First-principles data

crystal  symmetry  case  functional  computed band gap [eV]
La6Ag3Au intermetallic  No. 38  -  BEEF-vdW  0.00
palladium telluride (Pd4Te)  No. 114  (001) surface plane, 5.7 Å film  PBEsol+DMFT  0.00
TiSi2C3  No. 156  (11-20) surface plane, 4.7 Å film  vdW-DF3-opt1  0.00
NaPbIrH6  F-43m  -  DFT-PBEsol  1.81
IrRh2In4 intermetallic  -  (10-11) film, about 8 Å thick (on the ordered crystal's own axes), with Al for the outermost In  DFT-r2SCAN  0.00
Cs2PbCl2Br2  I4/mmm  -  DFT-HSE06  3.37
BaMg5Pt2 intermetallic  No. 71  (010) surface plane, 4.1 Å film  HSE12s  0.00
Pb5Se4Te  No. 139  (100) surface plane, 8.7 Å film  DFT-HSE06  1.37